formula, symmetry, case, method, remark, result
Sn4GeSi3, Amm2, "P substituting for Ge, 1 in 4", DFT (LDA), -, computed gap between filled and empty levels 0.000 eV
SrCu2B2O6, #140, -, HISS, not the ground state, computed gap between filled and empty levels 4.394 eV; largest spin moment on one atom 0.763 μB
CoCNO2H5Cl2, C2/c, "neutral Cl vacancy, 48-atom cell", r2SCANh, -, computed gap between filled and empty levels 0.619 eV; net spin moment of the cell 11 μB; largest spin moment on one atom 2.681 μB
lonsdaleite Ge, -, "substitutional N (NGe), 1 in 48", vdW-DF3-opt1, -, computed gap between filled and empty levels 0.000 eV
InGa3N2As2, #156, "neutral vacancy on the As sublattice (VAs) (next to 1 Ga and 3 In), 32-atom cell", DFT-PBEsol, -, computed gap between filled and empty levels 0.000 eV
pyrite-type PdN2, Pa-3, "As substituting for Pd, 1 in 16", rMS-RPBEl, -, computed gap between filled and empty levels 0.000 eV
SrCu2O2, #141, "Ti-for-Sr substitution (TiSr), 1 in 6", DFT-HSE06, -, computed gap between filled and empty levels 0.865 eV
two-layer pseudowollastonite (CaSiO3), C2/c, "Zn substituting for Si (site 2 of 2), 1 in 6", DD-r2SCANH, -, computed gap between filled and empty levels 5.448 eV; net spin moment of the cell 2 μB; largest spin moment on one atom 0.846 μB